crystal & space group & case & theory & remark & result \\
\hline
NbSi2 & P6222 & Co solute, rich limits set by the pure elements or spontaneous vacancies, ignoring other compounds & optB86b-vdW on r²SCAN geometries & the same calculation in r2SCAN missed its lab check & equilibrium activation energy of diffusion by Si vacancies, from its most stable site (Nb-rich) 2.13 eV; equilibrium activation energy of diffusion by Si vacancies, from its most stable site (Si-rich) 3.86 eV \\
RhSi & Pnma & dissolved La, rich limits set by the pure elements or spontaneous vacancies, ignoring other compounds & DFT (r2SCAN) & this method missed its lab check; may not be converged with the cell's size; this route is in doubt & equilibrium activation energy of diffusion by Si vacancies, from its most stable site (Rh-rich) 1.45 eV; equilibrium activation energy of diffusion by Si vacancies, from its most stable site (Si-rich) 4.35 eV \\
CoSi2 & Fm-3m & dissolved Zn, rich limits set by the pure elements or spontaneous vacancies, ignoring other compounds & DFT (r2SCAN) & this method missed its lab check; this route is in doubt & equilibrium activation energy of diffusion by Si vacancies, from its most stable site (Co-rich) 3.04 eV; equilibrium activation energy of diffusion by Si vacancies, from its most stable site (Si-rich) 4.25 eV \\
ZrSi2 & Cmcm & Ge solute, rich limits set by the pure elements or spontaneous vacancies, ignoring other compounds & optB86b-vdW on r²SCAN geometries & the same calculation in r2SCAN missed its lab check & equilibrium activation energy of diffusion by Si vacancies, from its most stable site (Zr-rich) 1.05 eV; equilibrium activation energy of diffusion by Si vacancies, from its most stable site (Si-rich) 2.05 eV \\